crystal; case; theory; remark; reaction barrier referenced to the separately adsorbed reactants [eV]
reaction Rh(EtCp)(cod)* + H* → Rh(cod)* + EtCpH* on Rh(111); EtCpH: 1-ethylcyclopentadiene, cod: 1,5-cyclooctadiene; optB88-vdW//rev-vdW-DF2; "the same calculation in rev-vdW-DF2 missed its lab check; only an estimate, as no saddle converged; further bonds break past the saddle"; 0.94
step in which adsorbed Ru(CH2CHCHCH2) and adsorbed O react to give adsorbed Ru(CH2CHCHCH) and adsorbed OH on Ru(10-11); -; rev-vdW-DF2; this method missed its lab check; 1.37
the reaction Ir(CH2CHCH2)* + H* → Ir* + CH3CHCH2* on Al/Ir-terminated IrAl(110); -; RPBE//rev-vdW-DF2; a much lower path may exist; 1.65
the reaction Cu(Me-amd)* + O* → Cu(CH3NC(CH3)NCH2)* + OH* on Cu(111); Me-amd: N,N'-dimethylacetamidinate; rev-vdW-DF2; this method missed its lab check; 0.80